DFT results

We ran PBEsol on HSE06 geometries on a hafnium–chlorine defect pair (Hf_Zr–Cl_O) in monoclinic zirconia (charge 0, spin 1/2, on the O site with 3 Zr at a mean 2.09 Å, about C1 symmetry, nucleus: Zr with 7 O at 2.06 to 2.30 Å, 3.3 Å from the atom with the most spin) (remark: hardly checked against measurements for such a metal; the orbital term is left out, and may be large; the isotropic part lacks core polarization) and found that its axial ⁹¹Zr hyperfine coupling b (A∥ = a + 2b) is -0.98 MHz.